| Crystal | Symmetry | System | Theory | Calculated band gap [eV] |
|---|---|---|---|---|
| Pb2SnS2Se | I4mm | +1.5% uniaxial strain along [100] | PBE0 | 0.0 |
| ordered TiSeS0.5Te0.5 | P3m1 | at p = 2 GPa | LDA | 0.0 |
| rhenium diboride | Pmmn | - | rSCAN | 0.0 |
| GeCSe4 | Cc | +1.12% shear strain between [100] and [010] | PBEsol+D3(BJ) | 1.1 |